According to HSEsol, erbium disilicide [P6/mmm] has a mean atomic volume of 18.0 Å³ per atom. At the BLYP level, YCu [Pm-3m] shows a mean atomic volume of 21.9 Å³ per atom.